DFT results

A Zn atom (bonded to 4 O; 3.17 Å from the defect) at an O vacancy holding two H (charge 0; as two H on metals; the missing O was bonded to 2 In and 1 Zn; nearest metals In at 2.0 Å, In at 2.4 Å, Zn at 3.2 Å, Ga at 3.3 Å and Ga at 3.6 Å) in amorphous InGaZnO₄ was studied in LAK on r2SCAN geometries (remark: such values missed their lab check; a learned potential made the glass), where its zinc-67 quadrupolar coupling C_Q equals 36.2 MHz.